crystal & symmetry & theory & B$_0$ [GPa] \\
\hline
CrRh$_5$ & C2/m & r²SCAN & 239 \\